DFT results

compound	space group	case	method	lowest optical phonon at the zone centre (negative if imaginary) [cm⁻¹]
ordered Sn$_{0.5}$Ge$_{1.5}$C	P3m1	(0001) in-plane biaxial strain of +1.6%	r²SCAN	72.69